tetragonal Ge2LaPtSn (I4mm) by r2SCAN => electronic DOS in a window of about ±0.2 eV centered on the Fermi energy 0.268 states/eV per atom
hafnium indium carbide MAX phase (P6_3/mmc), external pressure of 8 GPa by PBEsol => electronic DOS in a window of about ±0.2 eV centered on the Fermi energy 0.241 states/eV per atom